Computed values

Crystal & Space group & Theory & Average volume per atom [Å³/atom] \\
\hline
K2CoF4 & Fmmm & PBE+U & 16 \\